HfO2(-111) (monoclinic, hydroxylated, 2.3 terminal OH nm⁻² + 2.3 bridging OH nm⁻²), Cl atom (bonded to Sn, and to Hf of the surface; Cl-Sn 2.57 Å, Cl-surface Hf 2.64 Å) of intact adsorbed SnCl4, surface concentration Γ = 0.76 nm⁻²; r2SCAN+rVV10 (remark: a bond of the surface opens); height above the topmost non-hydrogen atom of the adsorbate-free surface: 1.0 Å
(2×2)-O/Ru(0001) (0.25 ML, hcp hollow), O atom (in C12H9Co2O6; bonded to C, and to Ru of the surface; O-C 1.28 Å, O-surface Ru 2.11 Å) of reacted dicobalt hexacarbonyl tert-butylacetylene (split into C12H9Co2O6 (on O and Ru) and H (on Ru)), surface concentration Γ = 0.57 nm⁻²; r2SCAN+rVV10 (remark: other products may be lower); height above the topmost non-hydrogen atom of the adsorbate-free surface: 0.9 Å
bare diamond(100), with symmetric dimers (2×1), N atom (in C8H23HfN4; bonded to 2 C and Hf; N-C 1.45 to 1.46 Å, N-Hf 2.07 Å; one of 2 alike) of reacted Hf(NMe2)4 (split into C8H23HfN4 (on C) and H (on C)), coverage 0.99 per nm²; r2SCAN+rVV10 (remark: other products may be lower); height above the topmost non-hydrogen atom of the adsorbate-free surface: 2.6 Å